Formula & Symmetry & Case & Functional & Remark & Result \\
\hline
Ba5In & P4/mmm & +2.4% equibiaxial strain in (100) & r²SCAN & - & lowest zone-centre optic mode frequency (negative when imaginary) 18.57 cm^-1 \\
HfZrBi & I4/mmm & - & r²SCAN & - & lowest zone-centre optic mode frequency (negative when imaginary) 50.80 cm^-1 \\
Sc2YAl2N5 & R3m & - & HISS & - & lowest zone-centre optic mode frequency (negative when imaginary) 119.3 cm^-1 \\
Au4SnIn & Cmmm & - & PBEsol & - & lowest zone-centre optic mode frequency (negative when imaginary) 29.60 cm^-1; e-ph coupling constant 0.590; electron mean free path at 300 K 8.604 nm \\
LiNa2BiCl6 & R3 & - & PBEsol & - & lowest zone-centre optic mode frequency (negative when imaginary) 71.81 cm^-1; average ε∞ 3.330; long-wavelength index of refraction (isotropic average) 1.825; optical birefringence (extraordinary minus ordinary) 0.006 \\
TaNb5Ir2 & I4/mmm & - & PET-OMat-S (machine-learned potential) & - & lowest zone-centre optic mode frequency (negative when imaginary) -58.65 cm^-1 \\
ScAl2N3 & P-6m2 & +0.75% uniaxial strain along [1-100] & PBEsol & - & lowest zone-centre optic mode frequency (negative when imaginary) 155.9 cm^-1 \\
LuNbGe4 & Amm2 & on the lattice of LuHfGe4 & PBEsol & doubtful: it relaxed to a cell whose proportions differ from the given one's by over 8% & lowest zone-centre optic mode frequency (negative when imaginary) 80.75 cm^-1 \\
ordered In0.5Al0.5Sb & P-4m2 & -1.6% equibiaxial strain in (001) & PBEsol & - & lowest zone-centre optic mode frequency (negative when imaginary) 31.43 cm^-1 \\
Si4CGe3 & P-4m2 & - & rev-vdW-DF2 & - & lowest zone-centre optic mode frequency (negative when imaginary) 71.37 cm^-1 \\
NaLiZnS2 & P3m1 & - & PBEsol & - & lowest zone-centre optic mode frequency (negative when imaginary) 107.6 cm^-1; average lattice thermal conductivity at 300 K 3.303 W/(m K); phonon thermal conductivity perpendicular to the c-axis at 300 K 4.045 W/(m K); κph ∥ c at 300 K 1.819 W/(m K); isotopically pure lattice thermal conductivity κ_pure at 300 K, averaged over x, y and z 3.354 W/(m K) \\
CdI2-type silicon disulfide & P-3m1 & (0001) in-plane biaxial strain of +3%, no out-of-plane cell relaxation & LDA & - & lowest zone-centre optic mode frequency (negative when imaginary) 230.8 cm^-1 \\
MoSnS2Se2 & P-6m2 & - & BEEF-vdW & doubtful: it relaxed to a cell whose proportions differ from the given one's by over 8% & lowest zone-centre optic mode frequency (negative when imaginary) 16.01 cm^-1 \\
La2BiSb & P4/mmm & - & r²SCAN & - & lowest zone-centre optic mode frequency (negative when imaginary) 54.12 cm^-1 \\
MgZn2SeTe2 & Imm2 & - & PBEsol & - & lowest zone-centre optic mode frequency (negative when imaginary) 53.39 cm^-1; average lattice thermal conductivity at 300 K 9.565 W/(m K); isotopically pure lattice thermal conductivity κ_pure at 300 K, averaged over x, y and z 9.833 W/(m K) \\
Ga5Al3TeSe7 & P3m1 & - & PET-OMat-S+D3(BJ) (machine-learned potential) & - & lowest zone-centre optic mode frequency (negative when imaginary) 11.45 cm^-1 \\